Computed values

| Compound | Symmetry | Theory | Remark | Pugh's ratio B/G | P-wave velocity V_P [km/s] | Transverse wave speed c_T [km/s] | v_m [km/s] | Θ_D [K] | κ_min [W/m·K] |
|---|---|---|---|---|---|---|---|---|---|
| RbMo3Te3 | P6_3/m | r2SCAN+rVV10 | metallic, and in good metals electrons carry most of the heat | 1.62 | 3.08 | 1.79 | 1.99 | 196 | 0.41 |